DFT results

diamond cubic Si [Fd-3m], Au on Si's site next to S on Si's site, net spin 2 μB at charge +1 and 1 μB at charge 0 by HSE06 (remark: the spin is unsure) → configuration-coordinate difference ΔQ between the q = +1 and q = 0 equilibrium geometries 2.45 amu^½ Å, peak atomic displacement for the +1/0 charge-state pair 0.13 Å
clean Mo(110) surface, band of the in-plane vibration of H bonded to three Mo (the lower in wavenumber of 2 such; one mode per cell) at the reacting site after the step H2O → OH* + H* (H2O dissociates at a bond to H), simulation cell of 1.1 nm² by rev-vdW-DF2 (remark: not checked against measurements; the product may have lower forms) → out-of-plane IR intensity per cell 0.1 km/mol
gas-phase ligand exchange Cu(P(CH3)3)(acac) + AlCl3 → Cu(P(CH3)3)Cl + Al(acac)Cl2, acac: acetylacetonate by ωB97M-V//ωB97X-D3(BJ) (remark: not checked against measurements) → ΔH_rxn at 298 K -184.0 kJ/mol, reaction Gibbs energy Δ_rG at 100 °C and 1 bar -176.2 kJ/mol, reaction Gibbs energy Δ_rG at 200 °C and 1 bar -174.2 kJ/mol, reaction Gibbs energy Δ_rG at 300 °C and 1 bar -172.1 kJ/mol, reaction Gibbs energy Δ_rG at 400 °C and 1 bar -170.1 kJ/mol
Ge(001)-(2×1) with no spectator adsorbates around the reaction site, reaction Si2H5* → SiH2* + SiH3* (decomposition of an adsorbed fragment; the group's SiH3 moves to a surface Ge atom that is bonded to its site, and its Si atom bonds to a surface Ge atom that is bonded to its site) at neighbouring atoms of two dimers in one row (Ge-Si2H5 and Ge-H), surface supercell of 2.56 nm² by RPBE//r²SCAN+rVV10 (remark: not checked against measurements; a state with two lone dangling bonds may have a lower, spin-polarized form) → reaction energy (negative = exothermic) 0.25 eV
reaction AlClI₃* → AlI₃* + Cl* on Al-terminated D023-ZrAl₃(110) by r²SCAN+rVV10//rev-vdW-DF2 (remark: the same calculation in rev-vdW-DF2 missed its lab check; an earlier saddle may be higher) → activation energy from the adsorbed reactant 0.79 eV
C [#227], Cr substitutional, global-minimum configuration found for each charge state by HSE06 → triply degenerate eigenvalue of the elastic dipole tensor (q = 0, > 0 for dilatation of the crystal) 28.8 eV
F-covered amorphous SiO₂ (4.1 F atoms/nm²), ligand transfer F* + SiCl3(CH3) → Cl* + SiFCl2(CH3), which hands Cl to a top Si atom (originally bonded to 3 O and 1 F), cell area 1.45 nm² by HSE06-D3(BJ)//r²SCAN+rVV10 (remark: not checked against measurements; one patch of a glass that a learned potential made; the surface is metastable, as it has a lower form) → E_ads before reaction (negative = bound) -0.59 eV, reaction energy ΔE = E(separated products) − E(separated reactants) 0.05 eV, reaction energy from the separated reactants to the adsorbed products, before desorption -0.22 eV, reaction energy of the product desorption step 0.27 eV
bare monoclinic HfO2(001), F atom (bonded to S, and to Hf of the surface) of intact adsorbed SF6, coverage 0.95 per nm² by PBEsol ΔSCF on r²SCAN+rVV10 geometries (remark: not checked against measurements; the surface is metastable, as it has a lower form) → E_B(F 1s) − E_B(F 1s, F bonded to S in SF₆ gas) -0.65 eV
[Pt(CH₂N₅)₂(H₂O)₂] (solvent: water), square planar, singlet, ligand bound by 2 ring N; ligand, in any protonation state: 5-aminotetrazolate by B3LYP-D4/C-PCM with 12 explicit outer waters → avg. d(Pt–N_ring) 1.988 Å, average Pt–OH₂ bond length 2.075 Å, number of hydrogen bonds accepted from the solute by outer-shell water molecules 4, hydrogen-bond number N_HB (donor: outer waters, acceptor: solute) 6
cubic Y₂O₃, Si dopant on an Y site next to a N dopant on an O site, charge -1, spin 1/2, on the Y site with 6 O at a mean 2.28 Å, about C1 symmetry, nucleus: Y with 6 O at 2.19 to 2.62 Å, with the most spin by DD-PBE0 on HSE06 geometries (remark: this charge is never the stable one) → spin-up minus spin-down electron count in the atom's Voronoi cell 0.232 electrons
AlN(0001), with three F for every four top Al atoms, C atom (bonded to 3 H and Si; one of 2 alike) of intact adsorbed SiMe3(NMe2), coverage 1.00 per nm² by PBEsol ΔSCF on r²SCAN+rVV10 geometries (remark: not checked against measurements; the slab has an unscreened polarization field; a bond of the surface opens) → ΔBE(C 1s) vs. C bonded to 3 H and 1 Si in Me3SiNMe2(g) 0.05 eV
a-InGaZnO (In:Ga:Zn = 1:2:1), Ga atom (bonded to 4 O at 1.81 to 1.90 Å), non-defective cell, melt-quench realization 5 by r²SCAN with semicore states (remark: such values missed their lab check; a learned potential made the glass) → ⁷¹Ga quadrupole coupling constant (C_Q) 26.7 MHz
amorphous Si₂N₂O with surface concentrations [NH₂] = 1.7 nm⁻², [OH] = 3.4 nm⁻² and [NH] = 3.4 nm⁻², etch step (*N)(*O)2Si(NH2) + HF(g) + NH3(g) → (*N)(*O)2SiF + NH3(g) + NH3(g) (HF replacing NH2, with NH3 as the proton's relay), central Si with r(Si–O) = 1.63, 1.64 Å and r(Si–N) = 1.71, 1.72 Å before reaction, scissile bond 1.71 Å, A_cell = 1.18 nm² by HSE06-D3(BJ)//r²SCAN+rVV10 (remark: one patch of a glass that a learned potential made; one site of one small amorphous model; the surface is metastable, as it has a lower form) → calculated E_gap (thin slab, incl. surface states, before reaction) 5.19 eV, E_HOMO (slab, before reaction, vs. vacuum) -6.26 eV, slab conduction band minimum (CBM) including surface states, relative to vacuum, before reaction -1.06 eV
diffusion of the substitutional S–V_Al complex along the [1-10]-axis Σ3 (111) symmetric tilt grain boundary of RuAl (CsCl type) by RPBE (remark: not checked against measurements; the defect's lowest form includes an antisite, and might come apart; not relaxed in its magnetic state) → segregation energy relative to the same defect in bulk RuAl (negative = favourable) -1.55 eV
hydroxylated β-Ga2O3(010), with 5.8 terminal OH and 5.8 bridging OH per nm², Al atom (in C4H10AlO; bonded to O and C, and to 3 O of the surface) of the adsorbed product of the step O-H* + AlMe2(OiPr) → O-AlMe(OiPr)* + CH4, coverage 0.73 per nm² by HSE06 ΔSCF on r²SCAN+rVV10 geometries (remark: not checked against measurements; the product may have lower forms) → ΔE_b(Al 2p3/2) relative to the Al site with bonds to O and 2 C in an isolated Me2Al(OiPr) molecule -0.51 eV
gas-phase abstraction reaction of SiH₂I₂ with CF₃ to give SiHI₂ and CHF₃ by r²SCAN-D4//ωB97X-D3(BJ) → ΔH_rxn at 298 K -76.0 kJ/mol